Computed values

[optB86b-vdW] H-MoTe₂ (one layer) on a polar CuBiP₂S₆ monolayer substrate, √3×√3 on 1×1 cells, rotated by 30°, the polar layer strained to fit, the polar layer's dipole towards H-MoTe2, which lies on its side with the Cu (remark: not checked against measurements): valence band offset (H-MoTe2's edge minus the polar layer's) = 0.865 eV, valence band edge of H-MoTe2 relative to the vacuum below the polar layer = -5.382 eV, conduction band offset (H-MoTe2's edge minus the polar layer's) = -0.015 eV, conduction band edge of H-MoTe2 relative to the vacuum below the polar layer = -4.222 eV
[r²SCAN+rVV10] monolayer H-MoTe2 on a polar monolayer of α-In2Se3-type Ga2Te3, 2×2 on √3×√3 cells, rotated by 30°, the polar layer strained to fit, the polar layer's dipole away from H-MoTe2, which lies on its sixfold side (remark: not checked against measurements): valence band offset (H-MoTe2's edge minus the polar layer's) = 0.197 eV, valence band edge of H-MoTe2 relative to the vacuum below the polar layer = -4.297 eV, conduction band offset (H-MoTe2's edge minus the polar layer's) = 1.030 eV, conduction band edge of H-MoTe2 relative to the vacuum below the polar layer = -3.094 eV